Simulation summary

Task: estimate the HSE06 result for orthorhombic K$_{2}$Mg$_{2}$AsP in Pmna.
Answer: net magnetic moment μ 0.00 μB per atom

Q: What does PBEsol give for hexagonal CaRh$_{2}$Zn$_{3}$ in P6/mmm?
A: The net magnetic moment μ is 0.00 μB per atom.

Task: estimate the r2SCAN+U result for triclinic Ni$_{9}$O$_{14}$ in P$\bar{1}$.
Answer: net magnetic moment μ 0.00 μB per atom

Q: What does r2SCAN give for rhombohedral BiMg$_{2}$AlMo$_{6}$O$_{24}$ in R3?
A: The net magnetic moment μ is 0.00 μB per atom.